{"compound": "Ti3TaC2N2", "space_group": "R-3m", "system": "(11-20) surface plane, 4.6-Å-thick slab", "method": "DFT (r2SCAN)", "density of states within about 0.2 eV of the Fermi level [states/eV per atom]": 0.408}
{"compound": "HfMoAs", "space_group": "P-62m", "system": "(10-10) surface plane, 18.3-Å-thick slab", "method": "SOGGA", "density of states within about 0.2 eV of the Fermi level [states/eV per atom]": 0.549}
{"compound": "Ca2Pd", "space_group": "P-62m", "method": "r2SCAN+SOC", "density of states within about 0.2 eV of the Fermi level [states/eV per atom]": 0.499}
{"compound": "LaPtAuAl2", "space_group": "P4/nmm", "method": "DFT (PBEsol)", "density of states within about 0.2 eV of the Fermi level [states/eV per atom]": 0.642, "shear modulus (Hill average) [GPa]": 27.45, "Young's modulus (Hill average) [GPa]": 76.35, "elastic constant C11 [GPa]": 160.1, "elastic constant C12 [GPa]": 77.48, "elastic constant C13 [GPa]": 103.8}
{"compound": "Zr2TiMoSe8", "space_group": "C2/m", "system": "ultrathin sheet, 1 monolayer", "method": "DFT (r2SCAN)", "remark": "doubtful", "density of states within about 0.2 eV of the Fermi level [states/eV per atom]": 0.526}
{"compound": "AuAsTe", "space_group": "C2/m", "method": "v2-sregTM", "density of states within about 0.2 eV of the Fermi level [states/eV per atom]": 0.302}
{"compound": "Mn3Co", "space_group": "P6_3/mmc", "system": "(0001) surface plane, 3.9-Å-thick slab", "method": "hybrid DFT (HSE06)", "density of states within about 0.2 eV of the Fermi level [states/eV per atom]": 0.842}
{"compound": "Ti4C", "space_group": "R-3m", "system": "(10-11) surface plane, 7.7-Å-thick slab", "method": "hybrid DFT (HSE06)", "density of states within about 0.2 eV of the Fermi level [states/eV per atom]": 0.592}
{"compound": "Y4ScAg5", "space_group": "P4/mmm", "system": "(110) surface, 9.9 Å film", "method": "HSE03", "density of states within about 0.2 eV of the Fermi level [states/eV per atom]": 0.832}
{"compound": "TaPt2Si3", "space_group": "Pmc21", "system": "(010) surface, 9.3 Å film", "method": "DFT (r2SCAN)", "density of states within about 0.2 eV of the Fermi level [states/eV per atom]": 0.361}
{"compound": "In2Sn", "space_group": "C2/m", "system": "(001) surface, 6.5 Å film", "method": "DFT (r2SCAN)", "density of states within about 0.2 eV of the Fermi level [states/eV per atom]": 0.334}
{"compound": "UPt3", "space_group": "P6_3/mmc", "system": "(0001) surface plane, 5.0-Å-thick slab", "method": "mBEEF", "density of states within about 0.2 eV of the Fermi level [states/eV per atom]": 1.062, "spin polarisation near the Fermi level [%]": 70.41, "largest spin moment on one atom [μB]": 1.805}
{"compound": "Zr4NbPd3", "space_group": "P4/mmm", "system": "(110) surface plane, 7.2-Å-thick slab", "method": "DFT (r2SCAN)", "density of states within about 0.2 eV of the Fermi level [states/eV per atom]": 1.304}
{"compound": "Cu3Al5", "space_group": "C2/m", "method": "AM05", "density of states within about 0.2 eV of the Fermi level [states/eV per atom]": 0.324}
{"compound": "FeCo2Pt3Ni2", "space_group": "P4mm", "method": "DFT (r2SCAN)", "density of states within about 0.2 eV of the Fermi level [states/eV per atom]": 0.748, "spin polarisation near the Fermi level [%]": -61.44, "largest spin moment on one atom [μB]": 3.062}
{"compound": "AgGeSeS2", "space_group": "C2/m", "system": "ultrathin sheet, 2-layer stack", "method": "OFR2", "density of states within about 0.2 eV of the Fermi level [states/eV per atom]": 0.610}
{"compound": "Sc3RhNi2", "space_group": "P4/mmm", "system": "(110) surface plane, 6.6-Å-thick slab", "method": "BEEF-vdW", "density of states within about 0.2 eV of the Fermi level [states/eV per atom]": 0.722}
{"compound": "FeAlGe", "space_group": "P4/nmm", "system": "(001) surface plane, 10.9-Å-thick slab", "method": "AM05", "density of states within about 0.2 eV of the Fermi level [states/eV per atom]": 0.600}
{"compound": "TiTaAl2C4", "space_group": "C2/m", "system": "(010) surface plane, 4.6-Å-thick slab", "method": "DFT (r2SCAN)", "density of states within about 0.2 eV of the Fermi level [states/eV per atom]": 0.474}
{"compound": "MnRhCoZn", "space_group": "F-43m", "system": "(110) surface plane, 6.1-Å-thick slab", "method": "DFT-LDA", "density of states within about 0.2 eV of the Fermi level [states/eV per atom]": 1.154, "spin polarisation near the Fermi level [%]": 36.38, "largest spin moment on one atom [μB]": 3.289}
{"compound": "La2CuSi", "space_group": "R3m", "system": "(11-20) surface, 6.3 Å film", "method": "DFT (PBEsol)", "density of states within about 0.2 eV of the Fermi level [states/eV per atom]": 0.880}
{"compound": "IrCo4Ni3", "space_group": "P3m1", "method": "hybrid DFT (HSE06)", "remark": "doubtful: the cells may be in different spin or electronic states, so their differences needn't come from the stated change", "density of states within about 0.2 eV of the Fermi level [states/eV per atom]": 0.353, "spin polarisation near the Fermi level [%]": -27.15, "largest spin moment on one atom [μB]": 2.137}
{"compound": "copper peroxide (CuO2)", "space_group": "R-3m", "method": "r2SCAN+D3(BJ)", "density of states within about 0.2 eV of the Fermi level [states/eV per atom]": 0.891, "mean Fermi velocity [10⁵ m/s]": 2.262}
{"compound": "La2PdAl2", "space_group": "C2/m", "method": "r2SCAN+SOC", "density of states within about 0.2 eV of the Fermi level [states/eV per atom]": 0.743}